Simulation summary

formula; space group; system; method; remark; result
NbZr₄C₄; No. 87; point defect Hf_Zr, 1 of 16 replaced; r²SCAN+SOC; -; density of states within about 0.4 eV of the Fermi level 0.400 states/eV per atom
InAuSc; No. 194; (101̄0) surface, 8.3 Å thick film; r²SCAN+D3(BJ)-ATM; -; theoretical band gap 0.0 eV
InAg; No. 191; neutral point defect V_In (site 1 of 2), In-rich limit, 36-atom supercell; r2SCAN; -; formation energy 0.7 eV
Bi₂AuPtBa; -; (100)-cut slab, film thickness ~10 Å, plane indexed on the ordered lattice, Sb replacing the outermost Bi atoms; HSE06; -; density of states within about 0.2 eV of the Fermi level 0.319 states/eV per atom
Ni₃Cr₃C₂N₂; No. 8; -; PBEsol; -; magnetic moment 0.1 μB/atom
SnAg₂BeTe₄; No. 121; (100) surface, 9.1 Å thick film; HSE06; -; theoretical band gap 1.0 eV
RhMg₂Sr; No. 63; (001) surface, 12.0 Å thick film; HSE06; -; theoretical band gap 0.0 eV
GaAl2C; P63/mmc; (10-10) surface, 5.3 Å film; GAM; -; work function 3.8 eV
thulium; -; (001)-cut slab, thickness of about 8 Å, with substitution of the outermost Tm by La; LDA (VWN); -; largest spin moment on one atom 1.293 μB
Al₄GaP₂As₃; No. 119; (100) surface, 4.0 Å thick film; r2SCAN; -; surface energy 0.7 J/m2
Pd₅Se₂; No. 15; (001) surface, 10.9 Å thick film; r²SCAN+SOC; doubtful: it includes the strain energy of another functional's geometry; surface energy 0.8 J/m2
CrTaP; No. 189; -; r2SCAN; -; "density of states within about 0.4 eV of the Fermi level 0.650 states/eV per atom; shear modulus (Hill average) 98.77 GPa; Young's modulus (Hill average) 264.5 GPa; elastic constant C11 377.2 GPa; elastic constant C12 191.4 GPa; elastic constant C13 249.2 GPa"
Rb4NiO4; C2/m; -; PBEsol; -; volume 20 Å³/atom
Hf7C2N5; I4/mmm; Ti substituting for Hf (site 3 of 4), 7.14% Ti; PBEsol; doubtful; density of states within about 0.4 eV of the Fermi level 0.256 states/eV per atom
Pd₂HfSi₂; No. 139; (100) surface, 3.9 Å thick film; HSE06; -; work function 4.5 eV
Cu₈Te₃SeS₄; No. 1; -; PET-OMAD-S (machine-learned potential); -; formation energy 0.0 eV/atom